DFT results

1. CuInMg (space group Pnma, No. 62): r2SCAN interband ε2 at 0.5 eV 75, interband ε2 at 0.75 eV 53, interband ε2 at 1 eV 41, interband ε2 at 1.25 eV 38, interband ε2 at 1.5 eV 22, interband ε2 at 2 eV 9.5
2. BaPt₄Si₁₂ (space group Im3̄, No. 204): r2SCAN interband ε2 at 3 eV 14, interband ε2 at 5 eV 8.6
3. GdAu2Zn3 (space group P6/mmm): r2SCAN interband ε2 at 3 eV 11, interband ε2 at 5 eV 8.0
4. RhPd2Pt6 (space group C2/m): r2SCAN interband ε2 at 3 eV 9.3, interband ε2 at 5 eV 4.7